DFT results

We ran HSE06 hybrid DFT on Hf on In's site next to Mg on In's site in bixbyite In2O3 [Ia-3] (charge +1, spin 1/2, on the In site with 6 O at a mean 2.18 Å and the In site with 6 O at a mean 2.19 Å, about C1 symmetry, nucleus: In with 6 O at 2.12 to 2.29 Å, 2.29 Å from the atom with the most spin) (remark: the isotropic part lacks core polarization) and found that its isotropic ¹¹⁵In hyperfine coupling a is -49.5 MHz and its axial ¹¹⁵In hyperfine coupling b (A∥ = a + 2b) is -2.26 MHz.